With r2SCAN+rVV10//rev-vdW-DF2, we obtain for SiBr3I adsorbate on Mo5Si3(110), Si-terminated (remark: the same calculation in rev-vdW-DF2 missed its lab check on binding energies) a ΔG_ads (harmonic approximation, 200 °C, 10 Pa) of 0.56 eV, a ΔG_ads (harmonic approximation, 300 °C, 10 Pa) of 0.82 eV and a ΔG_ads (harmonic approximation, 400 °C, 10 Pa) of 1.08 eV.
Calculations on the reaction SiH3CH3* → CH3* + SiH3* on Si-terminated tetragonal WSi2(112) precovered with 18.5 W per nm² (periodic surface cell of 1.24 square nanometres) with RPBE//rev-vdW-DF2 (remark: the layer is metastable; only an estimate, as no saddle converged; further bonds break past the saddle) yield an apparent activation energy relative to the gas-phase reactant of -2.11 eV.
Calculations on an O atom (neighbours Ga at 1.91 Å (which has 4 O), Zn at 1.96 Å (4 O), In at 2.24 Å (6 O), In at 2.33 Å (6 O); 2.3 Å from the defect) at an O vacancy (charge +2; the missing O was bonded to 1 In and 2 Ga; nearest metals In at 2.0 Å, Ga at 2.6 Å, Ga at 2.7 Å, Zn at 3.1 Å and Zn at 3.3 Å) in In-Ga-Zn oxide (amorphous, 2:1:1 metal atomic ratio) (smeared by 1 eV, energy axis anchored to the peak position measured for ZnO) with r2SCAN with a full core hole (remark: not checked against measurements; a learned potential made the glass) yield a X-ray absorption cross-section σ at O K-edge peak 1 of 4 of 0.85 Mb, a σ_peak (O K-edge, 2nd of 4 peaks) of 0.74 Mb, an O K-edge XANES intensity at the top of peak 3 of 4 (as a cross section) of 0.60 Mb and an O K-edge XAS peak cross-section (peak 4 of 4) of 0.40 Mb.
With rev-vdW-DF2, we obtain for SiH4* + I* → SiH3* + HI* on the Si-terminated (10-11) surface of hexagonal MoSi2 (remark: this method missed its lab check; the surface itself rearranges; only an estimate, as no saddle converged) an E_a relative to separately adsorbed reactants of 1.45 eV.
With DFT (r2SCAN), we obtain for an O atom (bonded to 1 In, 1 Ga and 1 Zn; to 3 Ga without the defect; 2.73 Å from the defect) at interstitial H (charge -1; as H on metal; nearest metals Ga at 1.5 Å, Ga at 2.6 Å, Ga at 2.8 Å, Ga at 3.4 Å and Zn at 3.4 Å) in In-Ga-Zn oxide (amorphous, 1:2:1 metal atomic ratio) (remark: not checked against measurements; a learned potential made the glass; usually not the lowest form at this charge; includes a lasting rearrangement of the glass; without the cell's charged background, about 0.2 eV higher per unit of positive charge; with the core hole its sign may differ) an initial-state oxygen 1s core-electron binding energy minus its mean value in the film without defects of -0.54 eV and an O 1s BE shift (initial state only, same atom, defective minus pristine) of -0.49 eV.
With HSE06 ΔSCF on r2SCAN+rVV10 geometries, we obtain for a C atom (in C6H17N2Si; bonded to 3 H and N; C-N 1.49 Å) of reacted SiMe2(NMe2)2 (split into C6H17N2Si (on N and Si) and H (on N)) on bare β-Si3N4(0001) (coverage 0.67 per nm²) (remark: its lab check passed, but had no case like this; the surface is metastable, as it has a lower form; other products may be lower) a C 1s core ionization energy (relative to the vacuum level of the surface with no adsorbate, calibrated using one experimental peak) of 290.68 eV.
With PBEsol on HSE06 geometries, we obtain for C on Al's site next to La on Al's site in α-Al2O3 [R-3c] (charge 0, spin 1/2, about C1 symmetry, nucleus: O with 1 C at 1.42 Å and 3 Al at 1.90 to 2.11 Å, 1.42 Å from the atom with the most spin) an a_iso(¹⁷O) of -35.1 MHz, a ¹⁷O dipolar hyperfine coupling T (A∥ = a_iso + 2T) of -10.1 MHz, an e²qQ/h for ¹⁷O of -7.16 MHz and an integrated spin magnetization in the atom's Voronoi volume of 0.056 electrons.
Calculations on an O vacancy in amorphous In-Ga oxide (In:Ga = 1:5) (180-atom sample no. 7) with r2SCAN + transition-state theory (remark: a learned potential made the glass; not checked against measurements) yield a log10 of the defect diffusion coefficient in cm²/s at 100 °C, with the Fermi level at the CBM and trapping at charge 0 of -20.3, a log10 of the defect diffusion coefficient in cm²/s at 200 °C, with the Fermi level at the CBM and trapping at charge 0 of -16.7 and a log10 of the defect diffusion coefficient in cm²/s at 300 °C, with the Fermi level at the CBM and trapping at charge 0 of -14.3.
Calculations on the reaction Ru(CH3)Cp(CO)2* → Ru(CH3)(CO)2* + (Cp)* on Ru(0001) precovered with 6.3 CH3 per nm² (periodic surface cell of 1.59 square nanometres) with harmonic transition-state theory on RPBE//rev-vdW-DF2 (remark: the layer rearranges into a higher form than its reference, and a lower one may exist; the search may have missed a lower arrangement of the layer; a lower path may have been missed; only an estimate, as no saddle converged; may be too fast, as any rise to the separated fragments isn't counted) yield a common logarithm of the reaction probability per surface collision from the gas phase at 300 °C, layer blocking not included of -37.2.
With CCSD(T)//ωB97X-D3(BJ), we obtain for dissociative electron ionisation of an isolated Nb(SiH3)Cl4 molecule giving neutral Nb(SiH3)Cl3, Cl⁺ and 2 outgoing electrons (remark: not checked against measurements) a thermochemical onset at 0 K of 16.24 eV.
Calculations on cleavage on the (210) plane of NiAl [Pm-3m] (split across an interplanar gap of 0.64 Å, exposing nickel on one face and aluminum on the opposite face) with DFT (r2SCAN) (remark: r2SCAN probably overstates the clean faces' magnetism) yield a decohesion energy without relaxation at a separation of 0.15 Å beyond the equilibrium interplanar spacing of 0.119 J/m2, a decohesion energy without relaxation at a separation of 0.3 Å beyond the equilibrium interplanar spacing of 0.408 J/m2, a decohesion energy without relaxation at a separation of 0.45 Å beyond the equilibrium interplanar spacing of 0.785 J/m2, a decohesion energy without relaxation at a separation of 0.6 Å beyond the equilibrium interplanar spacing of 1.199 J/m2, a decohesion energy without relaxation at a separation of 0.8 Å beyond the equilibrium interplanar spacing of 1.750 J/m2 and a decohesion energy without relaxation at a separation of 1.05 Å beyond the equilibrium interplanar spacing of 2.381 J/m2.
With G0W0@ωB97X-D3(BJ)//ωB97X-D3(BJ), we obtain for gaseous Al(acac)2 (name: bis(acetylacetonato)aluminium) (remark: not checked against measurements) a binding energy of occupied level 25 counted down from the HOMO, degenerate levels counted once of 15.3 eV, a binding energy of occupied level 26 counted down from the HOMO, degenerate levels counted once of 15.7 eV, a binding energy of occupied level 27 counted down from the HOMO, degenerate levels counted once of 15.8 eV, a binding energy of occupied level 28 counted down from the HOMO, degenerate levels counted once of 16.2 eV, a binding energy of occupied level 29 counted down from the HOMO, degenerate levels counted once of 17.2 eV and a binding energy of occupied level 30 counted down from the HOMO, degenerate levels counted once of 17.3 eV.
Calculations on an additional N atom in a-Ta50C25N25 (in one cell, at the highest saddle of the easiest endless path, with nearby atoms Ta 2.01, C 2.06, Ta 2.09, Ta 2.13 Å away, without zero-point energy) with PBEsol on rescaled r2SCAN geometries (remark: not checked against measurements; a most stable site has a host atom moved to another place, and a lower one may have been missed; exchange with the host's own atoms wasn't searched, and may be easier; for H in metallic glasses such barriers are mostly above the measured ones; a learned potential made the glass) yield an activation barrier for diffusion of 3.00 eV.
With DFT (LDA), we obtain for Mg/W co-substituted HfO2 (monoclinic, P21/c) with cation fractions of 6.25% and 6.25%, respectively (fully relaxed Hf28Mg2W2O64 supercell, one special quasi-random structure) (remark: not checked against measurements) a minimum pseudocubic lattice parameter of 5.034 Å, an intermediate axis length of the pseudocubic unit cell of 5.120 Å and a longest pseudocubic lattice constant of 5.199 Å.
Calculations on the reaction Zr(MeCp)2* + H* → Zr(MeCp)* + MeCpH* on Al-terminated D023-ZrAl3(110) (MeCpH: 1-methylcyclopentadiene) with harmonic transition-state theory on r2SCAN+rVV10//rev-vdW-DF2 (remark: the same calculation in rev-vdW-DF2 missed its lab check on barriers; the saddle is only one stage's, and another may be higher; DFT didn't follow the whole path; an earlier saddle may be higher) yield a base-10 logarithm of the per-site forward rate constant in s⁻¹ at 200 °C and unit coverages of 4.4, a base-10 logarithm of the per-site forward rate constant in s⁻¹ at 300 °C and unit coverages of 5.9, a base-10 logarithm of the per-site forward rate constant in s⁻¹ at 400 °C and unit coverages of 6.9 and a base-10 logarithm of the per-site reverse rate constant in s⁻¹ at 300 °C and unit coverages of 7.3.
With PBEsol ΔSCF on HSE06 geometries, we obtain for an N atom (bonded to 3 Si at 1.68 to 1.77 Å; bonded to the added Si; 6.5 Å into the amorphous Si3N4 from the other interface) at interstitial Si (charge 0; 6.6 Å into the amorphous Si3N4 from the interface) in a stack of SiO2 with an underlying Si3N4 layer (remark: atoms' shifts narrowly missed their lab check; one small model of the interface; includes a wider rearrangement of the stack; a bond of the stack has broken; not converged with the cell's size) a XPS binding-energy shift of N 1s from the same atom's defect-free value of -0.54 eV and an initial-state N 1s binding energy shift relative to the same atom in the defect-free structure of -0.12 eV.